crystal; functional; remark; work function prior to adsorption of O₂ [eV]
O2 on K(110), bare; the mean of r2SCAN and BEEF-vdW; "a saddle wasn't confirmed; may be unconverged"; 2.46